{"formula": "Sr2AgAuAsPO8", "sg": "Amm2", "xc": "HSE06", "effective mass of electrons [m₀]": 0.41}
{"formula": "magnesium cadmium oxide Mg3CdO4", "sg": "P3m1", "xc": "WC", "effective mass of electrons [m₀]": 0.29}
{"formula": "lanthanum bismuth silver sulfide LaBi4AgS8", "sg": "R3m", "xc": "r2SCAN", "effective mass of electrons [m₀]": 0.90}
{"formula": "GaAsSiSe", "sg": "P3m1", "xc": "r²SCAN+D3(BJ)", "remark": "doubtful", "effective mass of electrons [m₀]": 0.44}
{"formula": "SbPO2F6", "sg": "P-1", "xc": "HSE06+D3(BJ)", "effective mass of electrons [m₀]": 0.94}
{"formula": "Mn2La2O3Te2", "sg": "Immm", "xc": "r2SCAN", "effective mass of electrons [m₀]": 0.69}
{"formula": "cesium sodium phosphide CsNa2P", "sg": "R-3m", "xc": "r2SCAN", "effective mass of electrons [m₀]": 0.18}
{"formula": "CdIn2SiP4", "sg": "I-42m", "xc": "r2SCAN", "effective mass of electrons [m₀]": 0.14}
{"formula": "Al4CdP4Se", "sg": "R3m", "xc": "r2SCAN", "effective mass of electrons [m₀]": 0.35}
{"formula": "Zn3MgCd2S2Se4", "sg": "P1", "xc": "PBEsol", "effective mass of electrons [m₀]": 0.12}
{"formula": "Cs3BS3", "sg": "P6_3/m", "xc": "PBEsol", "effective mass of electrons [m₀]": 0.63}
{"formula": "InGaAl6N8", "sg": "P3m1", "xc": "r²SCAN+SOC", "effective mass of electrons [m₀]": 0.43}
{"formula": "NaAsTi2O6", "sg": "C2/m", "xc": "r²SCAN+D3(BJ)-ATM", "effective mass of electrons [m₀]": 1.47}
{"formula": "Li3TaSe3S", "sg": "Cm", "xc": "r2SCAN", "effective mass of electrons [m₀]": 1.39}
{"formula": "magnesium cadmium mercury sulfide MgCd2Hg2S5", "sg": "R3m", "xc": "r2SCAN", "effective mass of electrons [m₀]": 0.11}
{"formula": "magnesium mercury oxide Mg3HgO4", "sg": "P-6m2", "xc": "PBEsol", "effective mass of electrons [m₀]": 0.16}
{"formula": "Mg4SO3", "sg": "Amm2", "xc": "r2SCAN", "effective mass of electrons [m₀]": 0.34}
{"formula": "scandium aluminum nitride Sc2AlN3", "sg": "C2/m", "xc": "r²SCAN+D3(BJ)-ATM", "effective mass of electrons [m₀]": 0.33}
{"formula": "CuCdScS3", "sg": "Cm", "xc": "r2SCAN", "remark": "doubtful", "effective mass of electrons [m₀]": 0.38}
{"formula": "silver aluminum telluride AgAlTe2", "sg": "P-4m2", "xc": "MN15-L", "effective mass of electrons [m₀]": 0.16}
{"formula": "ScSrPO", "sg": "Pmc2_1", "xc": "SG4", "remark": "doubtful", "effective mass of electrons [m₀]": 0.52}
{"formula": "potassium tantalum fluoride KTaF6", "sg": "Fm-3m", "xc": "SCAN", "remark": "doubtful", "effective mass of electrons [m₀]": 7.61}
{"formula": "Sn2SrCs2SeS3", "sg": "Cm", "xc": "PBEsol", "effective mass of electrons [m₀]": 0.37}
{"formula": "barium calcium sulfide Ba3CaS4", "sg": "Cmmm", "xc": "r2SCAN", "remark": "doubtful", "effective mass of electrons [m₀]": 0.45}
{"formula": "indium aluminum gallium selenide In2AlGaSe4", "sg": "C2", "xc": "HSE06", "effective mass of electrons [m₀]": 0.31}
{"formula": "Ga2AlPAs2", "sg": "I-4m2", "xc": "SG4", "effective mass of electrons [m₀]": 0.08}
{"formula": "InSc2BN4", "sg": "Pm", "xc": "SOGGA", "effective mass of electrons [m₀]": 0.20}
{"formula": "rubidium strontium tin sulfide Rb2SrSnS4", "sg": "I-42m", "xc": "r2SCAN", "effective mass of electrons [m₀]": 0.42}
{"formula": "magnesium zinc tin arsenide MgZnSn2As4", "sg": "I-4", "xc": "r²SCAN+SOC", "effective mass of electrons [m₀]": 0.05}
{"formula": "Al5PAs4", "sg": "I-4m2", "xc": "MS1", "remark": "doubtful", "effective mass of electrons [m₀]": 0.35}
{"formula": "potassium magnesium antimonide KMg4Sb3", "sg": "R-3m", "xc": "WC", "remark": "doubtful", "effective mass of electrons [m₀]": 0.14}
{"formula": "strontium cadmium sulfide Sr4CdS5", "sg": "I4/mmm", "xc": "r2SCAN", "effective mass of electrons [m₀]": 0.37}